With DFT-PBE, we obtain for Na8Li4Mn2BrCl15 in P-4m2 a maximum spin magnetic moment on a single atom of 4.373 μ_B.
Calculations on a neutral N-site vacancy (site 8 of 8) in GeSi$_5$N$_8$ in #6 (28 atoms per supercell) with DFT-PBEsol (remark: doubtful) yield a maximum spin magnetic moment on a single atom of 0.088 μ_B.
With DFT-r2SCAN, we obtain for Co replacing Ni (16-fold site) in Ni$_5$Zr in #216 (site fraction 1/20) a maximum spin magnetic moment on a single atom of 1.836 μ_B.
Calculations on TaCrO$_4$ in #109 with PBE+U yield a maximum spin magnetic moment on a single atom of 2.937 μ_B.
Calculations on NiP$_2$O$_6$ in #162 with PBE+U (remark: not the ground state) yield a maximum spin magnetic moment on a single atom of 1.785 μ_B.
Calculations on a neutral Li interstitial in LaYO3 in P3m1 (30-atom cell) with DFT-PBEsol yield a maximum spin magnetic moment on a single atom of 0.128 μ_B.
With DFT (LDA), we obtain for a freestanding sheet of VBiP$_2$Br$_2$ in #6 (1 ML) a maximum spin magnetic moment on a single atom of 0.000 μ_B.
Calculations on O3-type CrNaS$_2$ with BLYP yield a maximum spin magnetic moment on a single atom of 2.885 μ_B. In the lab, it shows an ordered moment of 2.48 μB (for Cr, powder neutron diffraction).
With HSEsol, we obtain for VMoS$_4$ in #187 a maximum spin magnetic moment on a single atom of 0.972 μ_B.
Calculations on VHfSe$_4$ in #12 with DFT-HSE06 yield a maximum spin magnetic moment on a single atom of 1.664 μ_B.
Calculations on the (100) MnCdTe$_2$ surface in #31 (thickness t = 4.6 Å) with PBE+U (remark: not the ground state) yield a maximum spin magnetic moment on a single atom of 4.571 μ_B.
Calculations on TaNb2Co8Ni in Pmm2 with DFT-r2SCAN yield a maximum spin magnetic moment on a single atom of 1.025 μ_B.
With DFT-PBE, we obtain for a sheet of Mn2SbPSe6 a maximum spin magnetic moment on a single atom of 3.767 μ_B.
Calculations on MnN2O6 in Pa-3 with PBE+U yield a maximum spin magnetic moment on a single atom of 4.542 μ_B.
Calculations on FeBi$_2$ScO$_6$ in #146 with DFT-PBEsol (remark: not the ground state) yield a maximum spin magnetic moment on a single atom of 3.682 μ_B.
With DFT-PBEsol, we obtain for CuNa$_2$F$_4$ in #14 a maximum spin magnetic moment on a single atom of 0.700 μ_B.